Simulation summary

Calculations on ordered Ge₀.₅Si₀.₅O₂ (Cm) (-3% equibiaxial strain in (100), other strain components zero) with PBEsol yield an effective mass of electrons of 0.64 m_e.

Calculations on scheelite-type AgReO₄ with r2SCAN yield a computed E_g (direct) of 2.335 eV.

With PBE+U, we obtain for AuFeF4 (I4/mcm) a unit-cell edge length a of 4.919 Å and a lattice parameter c of 12.43 Å.

With r2SCAN+rVV10, we obtain for ordered SnS₀.₅Se₀.₅ (Pmn2₁) a computed electronic band gap of 0.87 eV.

With PW91, we obtain for W₂CoAl₅ intermetallic (P4/mmm) (under uniaxial strain of +1.5% in the [100] direction) a mean atomic volume of 14.8 Å³ per atom.

With r2SCAN, we obtain for In₃AlN₃As (P3m1) a formation energy of -0.23 eV atom⁻¹.

With EAM (force field), we obtain for Fe8PtNi3 (P-3m1) (+1.5% uniaxial strain along [0001], other dimensions held) an E_strained − E_unstrained of 2.097 meV atom⁻¹ and a longitudinal stress in uniaxial tension (+) or compression (−) of 3.735 GPa.

Calculations on the hafnium niobium oxide HfNbO₄ (R3̄m) with LDA (VWN) yield a density of states within about 0.2 eV of the Fermi energy of 0.986 states/eV per atom.

Calculations on TaNbCN (P3m1) with PBEsol yield a formation energy of -0.40 eV atom⁻¹.

With Stillinger-Weber (force field), we obtain for ordered ZnS₀.₂₅Te₀.₅Se₀.₂₅ (Pmm2) (remark: without LO-TO splitting) a top zone-centre optical mode of 419 cm^-1.

Calculations on ordered Hf₀.₂₅Zr₀.₇₅O₂ (P4̄m2) (under uniaxial strain of -0.8% in the [001] direction) with PBE yield a mean strain normal to the load axis of 0.078 %.

With PBE, we obtain for the barium manganese cadmium oxide Ba₂MnCdO₄ (P4/mmm) a total magnetic moment per atom of 0.00 μB per atom.